Simulation summary

[RPBE] Mn_5 cluster on the clean Ti-terminated TiN(111) surface, lowest-energy structure found, unreacted with the surface (remark: the same calculation in r2SCAN+rVV10 missed its lab check; the program warned about an electronic state; the slab's magnetism may be an artefact): E_b/n relative to isolated adatoms (positive = attractive) = 0.21 eV, E_(N−1) + E_1 − E_N (adsorbed clusters and isolated adatom) = 0.10 eV
[r²SCAN+rVV10] 4-atom Bi nucleus on H-terminated Si(111) (1 H per top Si), lowest-energy structure found, unreacted with the surface (remark: this method missed its lab check; rests on an intact structure that is metastable against reacting with the surface): E_b/n relative to isolated adatoms (positive = attractive) = 1.89 eV, E_(N−1) + E_1 − E_N (adsorbed clusters and isolated adatom) = 3.27 eV